Calculations on Tl6CoCl8 [#166] with DFT-HSE06 yield a theoretical bandgap energy of 3.17 eV.